compound & space group & case & theory & calculated smallest direct gap [eV] \\
\hline
KZnP & - & (11-20) film, about 8 Å thick, with Na for the outermost K & N12-SX & 2.403 \\
SrInClBr2 & P21/m & (010) surface, 14.1 Å film & r²SCAN+SOC & 3.506 \\
Y2OS2 & P21/c, No. 14 & (001) face, film thickness 6.7 Å & HSE06 hybrid DFT & 3.489 \\
Pb5CdS6 & P-3m1, No. 164 & (10-10) face, film thickness 7.1 Å & HSE06 hybrid DFT & 1.582 \\
BaCaC2O6 & P21/m & (010) surface, 10.4 Å film & HSE06 hybrid DFT & 5.599 \\
fluorite-type RaF2 & - & (110) face, film thickness 11.2 Å & HSEsol & 6.871 \\
CeO2 & - & slab cut parallel to the (111) plane, thickness ≈ 9 Å & HSE06 hybrid DFT & 3.680 \\
CsAlCl4 & Pnma, No. 62 & - & PBEsol+D3 & 5.338 \\